Simulation summary

Sc2O [Fddd, orthorhombic]
functional: MACE-MPA-0 (machine-learned potential)
volume: 16 Å³ per atom

ZnNiP [I4/mmm, tetragonal]
functional: r²SCAN+rVV10
volume: 13 Å³ per atom